Q: What does GGA-PBEsol give for Ti at the Σ3 (112)[1-10] symmetric tilt grain boundary of bcc Mo (A = 0.73 nm² per solute) (remark: the same calculation in r2SCAN missed its lab check)?
A: The lowest segregation energy, referenced to a substitutional site in bulk Mo (negative values favour segregation) is 0.15 eV.